Computed values

Task: estimate the PBEsol+DMFT result for quaternary Heusler MnCoNiSn in F-43m (-1% biaxial strain in the (001) plane).
Answer: largest persistent d-electron local moment in the paramagnet 3.593 Bohr magnetons and largest instantaneous d-shell magnetic moment 3.732 Bohr magnetons

Q: What does MACE-MPA-0 (machine-learned potential) give for ordered Cs0.5Na0.5MgAs in P4mm?
A: The lowest zone-centre optic mode frequency (negative when imaginary) is 54.30 cm-1.

Q: What does r²SCAN give for Zr2AuAs4 in P-4m2?
A: The density is 8.213 g/cm3, the mean nearest-neighbor separation is 2.675 angstrom, the a-axis lattice constant is 3.770 angstrom, the c-axis lattice parameter is 9.662 angstrom and the ⟨dNN⟩ (Au site, 4-fold coordination) is 2.586 angstrom.

Q: What does r2SCAN+D3(BJ)-ATM give for Ca8AgPd3 in P422?
A: The ΔEf is -0.43 eV atom⁻¹.

Q: What does DFT-LDA give for TaFeAuAl in F-43m (remark: not the ground state)?
A: The lowest zone-centre optic mode frequency (negative when imaginary) is 107.1 cm-1.

Task: estimate the WC result for VMoIrAu in Pmmm.
Answer: calculated bandgap 0.00 eV

Q: What does evGW0@PBEsol give for copper(I) tetracyanoborate in P-43m (uniaxial strain ε = -3% along [001])?
A: The calculated bandgap is 5.73 eV.

Q: What does r²SCAN give for TaPt8 in I4/mmm?
A: The ΔEf is -0.44 eV atom⁻¹.

Task: estimate the GGA-PBEsol result for ordered In0.25Ga0.75Sb in P-43m.
Answer: volume 30.1 Å³ per atom

Q: What does GGA-PBEsol give for ScZrRh6 in P4/mmm (remark: without LO-TO splitting)?
A: The maximum zone-center phonon frequency (no LO-TO splitting) is 242 cm-1.

Task: estimate the GGA-PBEsol result for Ba2Sn3O8 in C2/m ((001)-plane biaxial strain: -1.5%) (remark: without LO-TO splitting).
Answer: maximum zone-center phonon frequency (no LO-TO splitting) 596 cm-1

Task: estimate the r²SCAN result for Sr5AsP7 in Cm.
Answer: volume 26.3 Å³ per atom

Task: estimate the r²SCAN result for AuInO2 in R-3m.
Answer: volume 14.7 Å³ per atom

Q: What does DFT-LDA give for ordered Ta2.5Nb1.5Pt in Amm2?
A: The electronic density of states near the Fermi level (within about 0.4 eV) is 1.035 states/eV per atom.

Q: What does HSE give for Lu3CuO6 in P-1?
A: The volume is 12.3 Å³ per atom.

Q: What does SG4 give for Fr2KLaI6 in Fm-3m?
A: The ΔEf is -1.57 eV atom⁻¹.

Q: What does r²SCAN give for YGaCO in P63mc?
A: The volume is 13.7 Å³ per atom.

Q: What does PET-OMat-S+D3(BJ) (machine-learned potential) give for CdSiN2 in I-42d (P = 15 GPa)?
A: The volume is 11.0 Å³ per atom.

Q: What does r²SCAN give for ordered MgS0.5Se0.25Te0.25 in R3m?
A: The electron effective mass m* is 0.25 m_e.

Task: estimate the HSE result for ordered AuGaTe1.5Se0.5 in C2.
Answer: volume 28.6 Å³ per atom

Q: What does GGA-PBEsol give for In4GaPAs4 in R3m (+4.5% biaxial strain in the (0001) plane)?
A: The lowest zone-centre optic mode frequency (negative when imaginary) is 33.29 cm-1.

Q: What does HSE give for Sc2NiP in Amm2?
A: The calculated bandgap is 0.00 eV.

Q: What does MS2 give for ordered MnS0.5Te0.5 in Pmn21 (P = 1.5 GPa)?
A: The maximum spin magnetic moment on a single atom is 4.480 Bohr magnetons.

Task: estimate the PET-OMat-S (machine-learned potential) result for MgSnF6 in R-3.
Answer: lowest zone-centre optic mode frequency (negative when imaginary) 77.39 cm-1